First-principles data

With r2SCAN, we obtain for a substitutional Cd impurity at the K site in KNbO3 [Amm2] (1 out of 6) an energy of substitution of 3.3 eV.
With r2SCAN+SOC, we obtain for As substituting for Sb (next to 3 Hf and 2 Mo) in HfMoSb4 [Cm] (1 in 32) (remark: doubtful: it includes the strain energy of another functional's geometry) an energy of substitution of -0.3 eV.
Calculations on Hf substituting for Sc (site 3 of 3) in Sc5Pt4Sn [P4/mmm] (1 in 20) with PBEsol yield an energy of substitution of 0.7 eV.
Calculations on a substitutional As impurity at the Bi site in pyroxene-type BiGaO3 (1 out of 8) with HSE06 (remark: doubtful: it includes the strain energy of another functional's geometry) yield an energy of substitution of 0.4 eV.
With r2SCAN, we obtain for Ti substituting for Mn in MnNi7 [Fm-3m] (1 in 4) an energy of substitution of -0.5 eV.
Calculations on Au substituting for Zn in Ba2ZnAl2 [C2/m] (1 in 7) with r2SCAN yield an energy of substitution of -1.0 eV.
Calculations on a substitutional Mg impurity at the Ag site in BaScAgS2Se [Cmcm] (1 out of 6) with HSE06 (remark: doubtful: it includes the strain energy of another functional's geometry) yield an energy of substitution of -1.0 eV.
With PBEsol, we obtain for a substitutional Cl impurity at the O site in Ba2FeNbO6 [Fm-3m] (1 out of 24) (remark: not the ground state) an energy of substitution of 2.2 eV.
With optB88-vdW, we obtain for a substitutional Co impurity at the Cu site in YCuBC [P4/nmm] (1 out of 8) (remark: doubtful: it includes the strain energy of another functional's geometry) an energy of substitution of -0.4 eV.
With SCAN, we obtain for Pb substituting for Cu (site 1 of 2) in kesterite Cu2ZnGeS4 [I-4] (1 in 8) (remark: doubtful: it includes the strain energy of another functional's geometry) an energy of substitution of 2.5 eV.
With MACE-MPA-0 (machine-learned potential), we obtain for Ni substituting for Cu in Ba2RhCu2 [R-3m] (1 in 14) an energy of substitution of -0.1 eV.
With r2SCAN, we obtain for a substitutional Li impurity at the Ti site in TiS3 [P2_1/m] (1 out of 8) (remark: doubtful: it includes the strain energy of another functional's geometry) an energy of substitution of 4.3 eV.